r2SCAN+rVV10 with HSE06 band edges run on BaZrN2 (001) on an IrP3 (100) substrate finished: valence band step from IrP3 to BaZrN2 = -0.813 eV, conduction band step from IrP3 to BaZrN2 = 0.475 eV
r2SCAN+rVV10 with HSE06 band edges run on cubic CuI (110) on a Cu2O (110) substrate, lattice match 2 finished: valence band step from Cu2O to CuI = 0.329 eV, conduction band step from Cu2O to CuI = 0.933 eV
r2SCAN+rVV10 with HSE06 band edges run on Ba3In2O6 (001) on a LaSeF (10-14) substrate, lattice match 2 finished: valence band step from LaSeF to Ba3In2O6 = -1.19 eV, conduction band step from LaSeF to Ba3In2O6 = -1.52 eV
r2SCAN+rVV10 with HSE06 band edges run on Li2S (111) on a Ge (111) substrate finished: valence band step from Ge to Li2S = -1.35 eV, conduction band step from Ge to Li2S = 2.31 eV
r2SCAN+rVV10 with HSE06 band edges run on P213 OsSi(110) on Fd-3m Si(110) finished: valence band step from Si to OsSi = 0.524 eV, conduction band step from Si to OsSi = 0.203 eV
r2SCAN+rVV10 with HSE06 band edges run on Cmce KO(110) on Pnma PrScO3(100), fit 2 (remark: 4f levels left out) finished: valence band step from PrScO3 to KO = 1.19 eV, conduction band step from PrScO3 to KO = -0.642 eV
r2SCAN+rVV10 with HSE06 band edges run on Pbca HfO2(011) on Cmc21 Zn2PN3(100), fit 2 finished: valence band step from Zn2PN3 to HfO2 = -1.36 eV, conduction band step from Zn2PN3 to HfO2 = 0.436 eV
r2SCAN+rVV10 with HSE06 band edges run on ZnO (10-10) on a Ca2ZnN2 (110) substrate finished: valence band step from Ca2ZnN2 to ZnO = -0.820 eV, conduction band step from Ca2ZnN2 to ZnO = 0.103 eV
r2SCAN+rVV10 with HSE06 band edges run on R-3m NaN3(11-20) on R-3 BaSnF6(11-20) finished: valence band step from BaSnF6 to NaN3 = 4.88 eV, conduction band step from BaSnF6 to NaN3 = 2.36 eV
r2SCAN+rVV10 with HSE06 band edges run on SrZn2P2 (10-11) on a BaSnO3 (100) substrate finished: valence band step from BaSnO3 to SrZn2P2 = 2.76 eV, conduction band step from BaSnO3 to SrZn2P2 = 1.62 eV
r2SCAN+rVV10 with HSE06 band edges run on PbSe (110) on a Ca2Ta2O7 (110) substrate finished: valence band step from Ca2Ta2O7 to PbSe = 2.81 eV, conduction band step from Ca2Ta2O7 to PbSe = -0.587 eV
r2SCAN+rVV10 with HSE06 band edges run on CaS (100) on a ThOS (001) substrate, lattice match 2 finished: valence band step from ThOS to CaS = 1.29 eV, conduction band step from ThOS to CaS = 2.84 eV
r2SCAN+rVV10 with HSE06 band edges run on Ba4Sb2O (001) on a ZnSnAs2 (100) substrate finished: valence band step from ZnSnAs2 to Ba4Sb2O = 0.288 eV, conduction band step from ZnSnAs2 to Ba4Sb2O = 0.600 eV
r2SCAN+rVV10 with HSE06 band edges run on P-3m1 BaMg2Bi2(0001) on P63/mmc Na3P(0001) finished: valence band step from Na3P to BaMg2Bi2 = 1.15 eV, conduction band step from Na3P to BaMg2Bi2 = 0.566 eV
r2SCAN+rVV10 with HSE06 band edges run on CsPbCl3 (100) on a NaBr (100) substrate finished: valence band step from NaBr to CsPbCl3 = 1.97 eV, conduction band step from NaBr to CsPbCl3 = -1.81 eV
r2SCAN+rVV10 with HSE06 band edges run on Y2O3 (110) on a HfSe3 (001) substrate finished: valence band step from HfSe3 to Y2O3 = -0.662 eV, conduction band step from HfSe3 to Y2O3 = 4.19 eV
r2SCAN+rVV10 with HSE06 band edges run on ScAlN2 (010) [wurtzite (10-10)] on a rhombohedral Al2O3 (01-12) substrate, lattice match 2 finished: valence band step from Al2O3 to ScAlN2 = 2.86 eV, conduction band step from Al2O3 to ScAlN2 = -1.12 eV
r2SCAN+rVV10 with HSE06 band edges run on TaBO4 (110) on a ThCl4 (101) substrate finished: valence band step from ThCl4 to TaBO4 = -1.43 eV, conduction band step from ThCl4 to TaBO4 = -1.21 eV
r2SCAN+rVV10 with HSE06 band edges run on Zn3P2 (100) on a CuGaSe2 (110) substrate finished: valence band step from CuGaSe2 to Zn3P2 = 0.333 eV, conduction band step from CuGaSe2 to Zn3P2 = 0.141 eV
r2SCAN+rVV10 with HSE06 band edges run on BP (100) on a BaO (100) substrate finished: valence band step from BaO to BP = 2.30 eV, conduction band step from BaO to BP = 1.03 eV
r2SCAN+rVV10 with HSE06 band edges run on DyNiSb (110) on a GeSe (100) substrate, lattice match 2 (remark: 4f levels left out) finished: valence band step from GeSe to DyNiSb = 0.704 eV, conduction band step from GeSe to DyNiSb = -0.196 eV
r2SCAN+rVV10 with HSE06 band edges run on C2/c Nb2O5(111) on R-3m BaNiF6(10-10) finished: valence band step from BaNiF6 to Nb2O5 = 2.49 eV, conduction band step from BaNiF6 to Nb2O5 = 2.61 eV
r2SCAN+rVV10 with HSE06 band edges run on Cu2O (110) on an Ag3PO4 (110) substrate finished: valence band step from Ag3PO4 to Cu2O = 0.757 eV, conduction band step from Ag3PO4 to Cu2O = 0.941 eV
r2SCAN+rVV10 with HSE06 band edges run on InP (110) on an OsSb2 (010) substrate finished: valence band step from OsSb2 to InP = -0.114 eV, conduction band step from OsSb2 to InP = 0.383 eV
r2SCAN+rVV10 with HSE06 band edges run on Sr3P4 (100) on an InP (110) substrate, lattice match 2 finished: valence band step from InP to Sr3P4 = -0.151 eV, conduction band step from InP to Sr3P4 = -0.0320 eV
r2SCAN+rVV10 with HSE06 band edges run on tetragonal BaTiO3 (210) on a KYS2 (10-14) substrate finished: valence band step from KYS2 to BaTiO3 = -0.908 eV, conduction band step from KYS2 to BaTiO3 = -0.875 eV
r2SCAN+rVV10 with HSE06 band edges run on Sc2S3 (001) on a BaSnO3 (110) substrate finished: valence band step from BaSnO3 to Sc2S3 = 2.41 eV, conduction band step from BaSnO3 to Sc2S3 = 1.76 eV
r2SCAN+rVV10 with HSE06 band edges run on Pmmm KAuO2(010) on Cmcm BaZnOS(010), fit 2 finished: valence band step from BaZnOS to KAuO2 = 2.06 eV, conduction band step from BaZnOS to KAuO2 = 1.59 eV
r2SCAN+rVV10 with HSE06 band edges run on BP (111)B on a BaCO3 (001) substrate finished: valence band step from BaCO3 to BP = 2.65 eV, conduction band step from BaCO3 to BP = -1.66 eV
r2SCAN+rVV10 with HSE06 band edges run on AlN (10-10) on a Ba2Bi2O5 (100) substrate finished: valence band step from Ba2Bi2O5 to AlN = -0.0473 eV, conduction band step from Ba2Bi2O5 to AlN = 2.87 eV
r2SCAN+rVV10 with HSE06 band edges run on AlInP2 (100) [zincblende (110)] on an orthorhombic SrZrO3 (001) substrate finished: valence band step from SrZrO3 to AlInP2 = 3.21 eV, conduction band step from SrZrO3 to AlInP2 = 0.0959 eV
r2SCAN+rVV10 with HSE06 band edges run on F-43m InP(111)B on P63/mmc WS2(0001) finished: valence band step from WS2 to InP = 0.619 eV, conduction band step from WS2 to InP = 0.497 eV